DFT results

## ilmenite-type SnMgO3 in R-3, rhombohedral, (0001)-oriented surface, 14.1 Å film
PBEsol results
ionization potential (IP): 6.2 eV

## lithium manganese cobalt arsenide (Li2MnCoAs2) in P-4m2, tetragonal, (001)-oriented surface, 6.2 Å film
PBEsol results
remark: doubtful
net magnetic moment μ: 0.2 μB/atom

## Ba2Ag2PBi in P-6m2, hexagonal, Cs on the Ba site (CsBa), 25% Cs
PBE results
density of states within about 0.4 eV of the Fermi energy: 0.214 states/eV per atom

## BiSbSeTe2 in R3m, rhombohedral, 2D sheet, 2 layers
PBE+D3(BJ) results
remark: doubtful
CBM depth below vacuum: 4.4 eV